r²SCAN with semicore states predicts that an In atom (bonded to 6 O at 2.07 to 2.35 Å) in amorphous In-Ga oxide (In:Ga = 1:2) (defect-free, quenched sample 8) (remark: such values missed their lab check, which had only other elements; a learned potential made the glass; the sign means little, as η is near 1) has an indium-115 quadrupolar coupling C_Q of 254 MHz. HSE06 at r²SCAN's lattice gives the (P_Si + Cl_C) complex in 4H-SiC (4H polytype, charge +1, Cs symmetry, local vibrational mode: the highest of 3, mostly of atoms other than the defect's P, in a phonon gap) (remark: its lab check passed, but had no case like this) a harmonic wavenumber ν̃ of 684 cm-1.